Relaxed structures from a DFT study of Ge on Ga's site at the Ga core of the 30° Shockley partial in GaAs (F-43m)

They can include metastable forms and reference structures, such as a clean host or a free molecule. Learned potentials proposed many of the starting structures, and made any amorphous part.

The defect in the dipole's cell (As288Ga287Ge, charge -1), relaxed in r2SCAN:
576
Lattice="21.4436 -19.6645 0.9696 20.3312 19.6645 -0.8532 0 0 16.0337" pbc="T T T"
As 12.494 9.401 -0.368
Ga 28.728 10.24 -0.283
As 17.192 6.129 -0.193
As 24.15 6.128 -0.156
Ga 19.51 6.941 -0.157
Ga 26.453 6.95 -0.208
As 19.49 9.396 -0.166
As 26.43 9.397 -0.207
Ga 14.827 10.209 -0.239
Ga 21.806 10.213 -0.157
As 14.855 12.673 -0.21
As 21.813 12.667 -0.119
Ga 17.188 13.483 -0.132
Ga 24.127 13.491 -0.143
As 24.159 15.943 -0.066
Ga 15.156 0.391 0.031
As 17.249 15.94 -0.045
Ga 19.582 16.775 -0.013
As 12.894 -0.438 0.06
Ga 26.861 -2.858 0.229
Ga 12.953 -2.892 0.262
As 31.627 -3.591 0.387
Ga 10.732 -6.252 0.471
Ga 31.621 -6.081 0.491
As 10.718 -3.847 0.474
As 8.4 -6.996 0.606
Ga 6.133 -2.873 0.743
Ga 33.971 -2.838 0.864
As 6.214 -0.411 0.935
Ga 3.957 0.42 0.98
As 41.196 -0.425 1.112
Ga 38.92 0.418 1.166
As 4.227 2.875 1.214
As 34.162 -0.364 1.312
Ga 6.596 3.664 1.289
As 6.642 6.132 1.375
Ga 34.512 3.745 1.51
As 34.524 6.183 1.539
Ga 8.987 6.92 1.546
Ga 11.328 10.244 1.61
As 11.414 2.792 1.671
As 32.181 3.006 1.684
As 13.685 6.12 1.711
Ga 29.905 7.004 1.67
As 29.896 9.438 1.695
Ga 13.727 3.655 1.782
Ga 27.662 3.695 1.843
As 27.618 6.145 1.789
Ga 16.01 6.938 1.796
Ga 22.987 6.942 1.849
As 15.999 9.399 1.779
As 22.962 9.393 1.843
Ga 18.324 10.211 1.835
Ga 25.271 10.212 1.807
As 25.268 12.658 1.843
As 9.513 -0.614 1.946
As 30.056 -0.392 1.949
As 18.431 2.855 1.896
As 25.375 2.86 1.903
Ga 20.737 3.672 1.91
As 20.678 6.125 1.855
As 18.341 12.669 1.874
Ga 20.663 13.489 1.895
As 23.222 -0.419 2.04
Ga 11.702 0.356 2.043
Ga 18.576 0.404 2.042
Ga 25.516 0.41 2
As 20.712 15.944 1.981
Ga 23.033 16.779 1.964
As 16.29 -0.419 2.071
As 18.73 -16.785 2.211
Ga 21.049 -15.955 2.181
As 21.045 -3.686 2.182
Ga 16.401 -2.871 2.197
Ga 23.354 -2.87 2.185
As 21.111 -13.5 2.253
Ga 16.504 -12.67 2.312
Ga 23.435 -12.683 2.266
As 16.504 -10.222 2.332
As 23.456 -10.224 2.289
Ga 18.815 -9.406 2.288
Ga 25.782 -9.412 2.334
As 18.793 -6.954 2.268
As 25.775 -6.951 2.304
Ga 14.159 -6.15 2.335
Ga 21.103 -6.139 2.252
As 14.111 -3.702 2.272
As 28.06 -3.664 2.281
Ga 30.39 -2.836 2.333
Ga 28.102 -6.131 2.374
Ge 32.184 0.672 2.409
As 30.45 -10.262 2.477
Ga 11.883 -9.438 2.456
As 11.871 -7.007 2.477
As 32.794 -6.939 2.53
Ga 9.555 -2.965 2.462
Ga 7.242 -6.187 2.63
As 7.254 -3.754 2.699
Ga 35.135 -6.158 2.752
As 35.189 -3.693 2.841
Ga 37.55 -2.895 2.938
Ga 7.536 0.382 2.933
As 2.82 -0.421 2.974
Ga 0.544 0.419 3.035
As 37.785 -0.44 3.154
Ga 35.524 0.388 3.272
As 7.788 2.829 3.299
As 35.628 2.865 3.47
Ga 10.165 3.583 3.599
As 10.163 6.073 3.583
Ga 33.384 7 3.563
As 12.495 9.404 3.642
Ga 31.054 3.863 3.703
As 31.052 6.27 3.678
Ga 12.49 6.925 3.689
Ga 28.738 10.233 3.723
As 14.93 2.845 3.827
As 28.822 2.877 3.84
As 17.189 6.125 3.817
Ga 26.457 6.959 3.801
As 19.489 9.395 3.842
As 26.433 9.405 3.8
Ga 14.825 10.217 3.77
As 14.848 12.683 3.802
As 21.912 2.855 3.925
Ga 17.244 3.668 3.88
Ga 24.209 3.677 3.903
As 24.155 6.129 3.851
Ga 19.507 6.939 3.852
Ga 21.806 10.214 3.851
As 21.817 12.668 3.889
Ga 17.182 13.487 3.881
Ga 24.132 13.493 3.864
As 24.173 15.946 3.941
As 19.762 -0.417 4.049
As 26.63 -0.421 4.045
Ga 22.053 0.404 4.032
Ga 28.9 0.407 3.978
As 17.235 15.944 3.977
Ga 19.569 16.776 4
As 12.806 -0.442 4.106
Ga 15.095 0.394 4.053
As 22.185 -16.783 4.178
Ga 17.596 -15.955 4.235
Ga 24.523 -15.959 4.192
As 17.574 -3.689 4.203
As 24.534 -3.69 4.214
Ga 19.873 -2.868 4.174
As 17.646 -13.5 4.3
As 24.589 -13.5 4.271
Ga 19.96 -12.68 4.266
Ga 26.927 -12.696 4.338
As 19.972 -10.225 4.29
Ga 15.351 -9.404 4.346
Ga 22.289 -9.41 4.289
As 15.328 -6.959 4.33
As 22.271 -6.955 4.266
Ga 17.631 -6.139 4.271
Ga 24.59 -6.145 4.292
Ga 12.943 -2.89 4.274
Ga 26.849 -2.867 4.251
As 13.05 -10.234 4.436
As 26.953 -10.228 4.352
As 29.298 -6.937 4.405
As 31.663 -3.596 4.405
Ga 29.288 -9.416 4.456
Ga 10.701 -6.169 4.483
Ga 31.63 -6.086 4.499
As 10.664 -3.727 4.488
As 8.396 -6.993 4.613
Ga 6.162 -2.895 4.746
Ga 34.038 -2.865 4.854
As 6.31 -0.433 4.9
Ga 4.029 0.413 4.968
Ga 32.26 0.658 4.97
As 41.153 -0.423 5.138
Ga 38.87 0.416 5.211
As 4.241 2.872 5.217
As 34.374 -0.44 5.272
Ga 6.603 3.668 5.291
As 6.646 6.135 5.379
Ga 34.524 3.767 5.489
As 34.54 6.2 5.544
As 32.23 2.997 5.633
Ga 8.99 6.919 5.554
Ga 11.327 10.246 5.62
As 11.394 2.794 5.678
As 13.68 6.114 5.722
Ga 29.9 7.014 5.714
As 29.894 9.445 5.718
Ga 13.719 3.646 5.795
Ga 27.653 3.699 5.833
As 27.614 6.149 5.799
Ga 16.006 6.935 5.805
As 15.998 9.396 5.785
Ga 18.324 10.208 5.843
Ga 25.27 10.21 5.817
As 30.224 -0.362 5.932
As 18.434 2.856 5.904
As 25.367 2.86 5.914
Ga 20.74 3.672 5.919
As 20.679 6.125 5.863
Ga 22.988 6.941 5.856
As 22.961 9.392 5.851
As 18.344 12.665 5.88
As 25.265 12.655 5.855
Ga 20.665 13.488 5.902
Ga 18.589 0.405 6.034
Ga 25.482 0.408 6.039
As 20.716 15.943 5.984
Ga 23.037 16.781 5.966
As 16.305 -0.421 6.054
As 23.198 -0.422 6.061
Ga 11.589 0.36 6.083
As 18.72 -16.786 6.227
Ga 21.042 -15.956 6.194
As 21.042 -3.687 6.193
Ga 16.404 -2.872 6.198
Ga 23.349 -2.872 6.197
As 21.107 -13.5 6.264
Ga 16.513 -12.659 6.319
Ga 23.432 -12.681 6.276
As 16.509 -10.214 6.342
As 23.455 -10.223 6.298
Ga 18.818 -9.401 6.298
Ga 25.783 -9.412 6.344
As 18.792 -6.952 6.279
As 25.778 -6.949 6.312
Ga 14.162 -6.152 6.338
Ga 21.102 -6.138 6.263
As 14.115 -3.705 6.273
As 28.074 -3.66 6.287
Ga 30.401 -2.804 6.323
Ga 11.883 -9.438 6.45
Ga 28.106 -6.126 6.382
As 30.451 -10.264 6.486
As 11.872 -7.007 6.451
As 32.79 -6.938 6.545
Ga 7.24 -6.193 6.643
Ga 9.54 -2.972 6.556
As 7.241 -3.761 6.727
Ga 35.13 -6.155 6.774
As 35.175 -3.692 6.88
Ga 37.527 -2.881 6.96
As 9.573 -0.605 7.013
As 2.846 -0.418 6.953
Ga 0.569 0.418 7.019
Ga 7.396 0.394 6.965
As 37.691 -0.418 7.201
Ga 35.406 0.455 7.344
As 7.764 2.831 7.309
As 35.6 2.908 7.485
Ga 10.155 3.573 7.616
As 10.157 6.066 7.595
Ga 33.378 6.995 7.57
Ga 31.073 3.736 7.685
As 31.073 6.183 7.677
Ga 12.485 6.922 7.698
As 12.493 9.401 7.651
Ga 28.728 10.241 7.735
As 14.939 2.842 7.835
As 28.806 2.891 7.836
As 17.192 6.129 7.825
Ga 26.453 6.95 7.813
As 26.43 9.398 7.81
Ga 14.826 10.21 7.778
As 14.854 12.674 7.809
Ga 28.991 0.451 7.915
As 21.911 2.853 7.936
Ga 17.247 3.673 7.887
Ga 24.21 3.678 7.915
As 24.15 6.128 7.862
Ga 19.51 6.941 7.861
As 19.489 9.396 7.851
Ga 21.806 10.214 7.86
As 21.812 12.668 7.899
Ga 17.186 13.485 7.885
Ga 24.126 13.492 7.874
As 26.699 -0.41 8.024
Ga 15.156 0.391 8.049
Ga 22.032 0.401 8.05
As 17.246 15.942 7.974
As 24.158 15.944 7.952
Ga 19.579 16.776 8.004
As 12.894 -0.438 8.078
As 19.74 -0.417 8.065
As 22.192 -16.784 8.183
Ga 17.584 -15.952 8.249
Ga 24.529 -15.961 8.196
As 17.566 -3.687 8.213
As 24.54 -3.685 8.219
Ga 19.866 -2.868 8.184
As 17.643 -13.497 8.311
As 24.591 -13.502 8.276
Ga 19.958 -12.68 8.276
Ga 26.929 -12.7 8.345
As 19.973 -10.225 8.299
Ga 22.29 -9.409 8.298
As 15.32 -6.96 8.34
As 22.274 -6.954 8.274
Ga 17.624 -6.138 8.281
Ga 24.593 -6.141 8.299
Ga 12.953 -2.892 8.279
Ga 26.856 -2.859 8.251
As 13.039 -10.23 8.445
As 26.953 -10.233 8.36
Ga 15.345 -9.407 8.356
As 29.294 -6.938 8.415
As 31.643 -3.588 8.412
Ga 29.286 -9.416 8.463
Ga 10.732 -6.252 8.488
Ga 31.622 -6.075 8.509
As 10.718 -3.847 8.491
As 8.4 -6.995 8.622
Ga 6.133 -2.873 8.761
Ga 34 -2.81 8.878
As 6.212 -0.411 8.953
Ga 3.955 0.419 8.998
As 41.192 -0.424 9.127
Ga 38.915 0.415 9.184
As 4.227 2.875 9.231
As 34.16 -0.367 9.298
Ga 6.596 3.664 9.307
As 6.642 6.132 9.393
Ga 34.489 3.756 9.526
As 34.531 6.193 9.556
Ga 8.987 6.92 9.563
Ga 11.327 10.248 9.628
As 11.414 2.792 9.688
As 32.191 2.997 9.69
As 13.685 6.12 9.729
Ga 29.907 7.004 9.69
As 29.896 9.438 9.712
Ga 13.727 3.655 9.799
As 27.621 6.141 9.806
Ga 16.009 6.939 9.814
As 15.998 9.4 9.797
Ga 25.272 10.212 9.824
As 18.431 2.855 9.913
As 25.378 2.859 9.921
Ga 20.738 3.672 9.927
Ga 27.67 3.689 9.865
As 20.679 6.125 9.873
Ga 22.988 6.942 9.867
As 22.963 9.393 9.86
Ga 18.323 10.213 9.853
As 18.339 12.67 9.892
As 25.268 12.658 9.86
Ga 20.662 13.49 9.913
As 9.513 -0.614 9.964
As 30.043 -0.408 9.961
Ga 25.515 0.407 10.018
As 20.709 15.945 9.999
Ga 23.03 16.78 9.981
As 16.291 -0.419 10.088
As 23.221 -0.42 10.056
Ga 11.702 0.356 10.06
Ga 18.579 0.404 10.06
As 18.726 -16.787 10.229
Ga 21.044 -15.957 10.199
As 21.044 -3.686 10.199
Ga 16.402 -2.87 10.214
Ga 23.353 -2.871 10.202
As 21.109 -13.502 10.271
Ga 16.505 -12.663 10.329
Ga 23.433 -12.686 10.283
As 16.507 -10.216 10.349
As 23.453 -10.228 10.306
Ga 18.817 -9.403 10.305
As 18.793 -6.952 10.284
As 25.768 -6.959 10.321
Ga 21.103 -6.138 10.269
As 14.112 -3.701 10.289
As 28.049 -3.681 10.297
Ga 30.366 -2.824 10.332
Ga 25.778 -9.418 10.351
Ga 14.159 -6.149 10.352
Ga 28.092 -6.139 10.391
Ga 32.167 0.656 10.381
As 30.449 -10.262 10.494
Ga 11.883 -9.437 10.473
As 11.871 -7.006 10.493
As 32.792 -6.936 10.548
Ga 9.556 -2.966 10.479
Ga 7.243 -6.189 10.648
As 7.255 -3.755 10.716
Ga 35.133 -6.154 10.771
As 35.188 -3.694 10.86
Ga 7.535 0.381 10.95
Ga 37.545 -2.892 10.958
As 2.815 -0.42 10.992
Ga 0.537 0.418 11.053
As 37.779 -0.437 11.173
Ga 35.505 0.37 11.265
As 7.788 2.829 11.316
As 35.616 2.857 11.477
Ga 10.165 3.584 11.616
As 10.162 6.074 11.6
Ga 33.381 7.003 11.576
Ga 31.078 3.856 11.699
As 31.053 6.267 11.697
Ga 12.489 6.926 11.706
As 12.494 9.405 11.659
Ga 28.741 10.229 11.742
As 14.93 2.845 11.844
As 17.189 6.125 11.833
Ga 26.461 6.958 11.816
As 26.434 9.404 11.817
Ga 14.824 10.219 11.789
As 14.846 12.686 11.821
As 21.914 2.854 11.942
As 28.838 2.866 11.852
Ga 17.245 3.668 11.897
Ga 24.211 3.675 11.919
As 24.158 6.128 11.869
Ga 19.507 6.939 11.869
As 19.489 9.395 11.858
Ga 21.806 10.214 11.868
As 21.817 12.668 11.905
Ga 17.18 13.489 11.9
Ga 24.132 13.493 11.881
Ga 28.905 0.388 11.98
As 17.232 15.946 11.995
As 24.173 15.946 11.957
Ga 19.566 16.777 12.019
As 12.807 -0.443 12.123
As 19.765 -0.416 12.068
As 26.628 -0.422 12.064
Ga 15.095 0.394 12.07
Ga 22.058 0.403 12.051
As 22.183 -16.784 12.195
Ga 24.521 -15.96 12.209
As 17.575 -3.688 12.22
As 24.53 -3.693 12.23
Ga 19.874 -2.868 12.191
Ga 17.58 -15.96 12.25
As 17.644 -13.503 12.315
As 24.588 -13.502 12.288
Ga 19.957 -12.682 12.283
As 19.97 -10.227 12.307
Ga 22.287 -9.412 12.306
As 15.329 -6.958 12.347
As 22.269 -6.957 12.283
Ga 17.631 -6.138 12.288
Ga 24.587 -6.147 12.308
Ga 12.944 -2.891 12.291
Ga 26.843 -2.867 12.262
Ga 26.926 -12.696 12.355
As 26.953 -10.23 12.369
Ga 15.352 -9.402 12.363
As 29.297 -6.938 12.42
As 31.655 -3.586 12.411
As 13.051 -10.232 12.454
Ga 29.287 -9.416 12.472
Ga 10.701 -6.17 12.5
Ga 31.625 -6.073 12.512
As 10.665 -3.728 12.505
As 8.398 -6.996 12.631
Ga 6.162 -2.895 12.762
Ga 34.033 -2.851 12.869
As 6.309 -0.433 12.917
Ga 32.248 0.65 12.862
Ga 4.027 0.412 12.984
As 41.146 -0.422 13.16
Ga 38.859 0.415 13.229
As 4.241 2.872 13.233
As 34.362 -0.434 13.288
Ga 6.603 3.669 13.307
As 6.646 6.135 13.396
Ga 34.509 3.764 13.493
As 32.23 2.972 13.642
As 34.539 6.198 13.556
Ga 8.99 6.919 13.571
Ga 11.327 10.249 13.636
As 11.394 2.794 13.695
As 13.68 6.114 13.738
Ga 29.906 7.006 13.731
As 29.896 9.439 13.739
Ga 13.719 3.646 13.812
Ga 27.659 3.696 13.831
As 27.617 6.147 13.815
Ga 16.006 6.935 13.821
As 15.998 9.396 13.802
Ga 25.271 10.209 13.833
As 30.24 -0.353 13.947
As 18.435 2.856 13.921
As 25.372 2.859 13.93
Ga 20.741 3.672 13.935
As 20.68 6.125 13.879
Ga 22.989 6.941 13.871
As 22.962 9.392 13.867
Ga 18.324 10.208 13.859
As 18.344 12.665 13.896
As 25.266 12.655 13.872
Ga 20.666 13.488 13.918
As 20.717 15.943 14
Ga 23.038 16.781 13.983
As 16.306 -0.422 14.071
As 23.204 -0.421 14.084
Ga 11.59 0.36 14.099
Ga 18.59 0.405 14.051
Ga 25.491 0.407 14.057
As 18.715 -16.787 14.241
Ga 21.038 -15.958 14.211
As 21.043 -3.686 14.211
Ga 16.404 -2.873 14.215
Ga 23.351 -2.872 14.214
As 21.106 -13.501 14.28
Ga 16.511 -12.66 14.332
Ga 23.43 -12.682 14.292
As 23.454 -10.224 14.314
Ga 18.818 -9.402 14.315
As 18.793 -6.952 14.296
As 25.776 -6.951 14.328
Ga 21.102 -6.138 14.28
As 14.116 -3.705 14.291
As 28.07 -3.663 14.298
Ga 30.388 -2.787 14.321
As 16.509 -10.214 14.358
Ga 25.781 -9.413 14.36
Ga 14.162 -6.153 14.355
Ga 28.103 -6.127 14.395
As 30.451 -10.263 14.503
Ga 11.883 -9.439 14.467
As 11.872 -7.008 14.469
As 32.788 -6.934 14.558
Ga 9.54 -2.972 14.573
Ga 7.24 -6.194 14.659
As 7.241 -3.761 14.743
Ga 35.127 -6.15 14.793
As 35.169 -3.683 14.898
Ga 37.524 -2.879 14.979
As 9.573 -0.606 15.027
As 2.846 -0.418 14.97
Ga 0.569 0.418 15.035
Ga 7.396 0.395 14.981
As 37.681 -0.417 15.233
Ga 35.394 0.466 15.329
As 7.764 2.831 15.325
As 35.598 2.912 15.491
Ga 10.155 3.573 15.633
As 10.157 6.067 15.611
Ga 33.38 6.99 15.581
Ga 31.071 3.719 15.661
As 31.078 6.17 15.703
Ga 12.486 6.922 15.714
As 28.8 2.898 15.85
Ga 29.003 0.464 15.895
As 14.939 2.842 15.851
Ga 17.247 3.673 15.903
Ga 24.21 3.678 15.927
As 21.912 2.853 15.953
As 19.74 -0.418 16.082
As 26.715 -0.408 16.051
Ga 22.032 0.401 16.067
As 22.192 -16.784 16.198
Ga 24.529 -15.96 16.212
As 17.566 -3.688 16.231
As 24.544 -3.683 16.238
Ga 19.866 -2.869 16.201
Ga 17.587 -15.952 16.265
As 17.642 -13.498 16.325
As 24.591 -13.502 16.293
Ga 19.957 -12.68 16.293
As 19.973 -10.225 16.315
Ga 22.291 -9.408 16.315
As 22.276 -6.953 16.291
Ga 17.623 -6.139 16.298
Ga 24.596 -6.14 16.316
Ga 26.929 -12.7 16.362
As 26.953 -10.232 16.377
Ga 15.344 -9.409 16.372
As 15.32 -6.962 16.357
As 29.293 -6.938 16.429
As 13.039 -10.234 16.463
Ga 29.286 -9.416 16.48
